According to DFT-r2SCAN, interstitial H near the interface of amorphous HfO2 on amorphous In3GaZn2O8 (1.7 Å into the amorphous HfO2 from interface 1, bonded to 1 O at charge +1, bonded to 1 In + 1 Zn at charge -1) (remark: one site in one model; one charge is only metastable; its depth differs with its charge; the same calculation in HSE06 missed its lab check) has a Fermi level above the amorphous In3GaZn2O8 VBM at which charge states +1 and -1 have equal formation energy of 2.03 eV.

According to TASK, near-interfacial V_O in an amorphous Al2O3/In3GaZn2O8 bilayer, both layers amorphous (distance to interface 1 = 4.2 Å, in a-Al2O3, Al coordination number 3) (remark: one site in one model; one charge is only metastable; the same calculation in HSE06 missed its lab check) has a Fermi level above the amorphous In3GaZn2O8 VBM at which charge states +1 and 0 have equal formation energy of 3.01 eV.